* Si (silicon) in Fd-3m, interstitial Ru at the perfect 60° dislocation, Burgers vector 1/2⟨110⟩, line along ⟨110⟩, glide plane (111), core structure: glide set, with a 5/7 ring and its core atoms paired along the line, one defect per 15.4 Å of line: r2SCAN distance between Ru and its closest neighboring atom at the core, charge 0 2.23 Å, net atomic charge of Ru at the dislocation core from Löwdin population analysis, charge state 0 0.13 e, lowest-energy site to core center distance (q = 0) 1.4 Å, Voronoi excess volume, before segregation, of its most favourable core site at charge 0 -0.6 %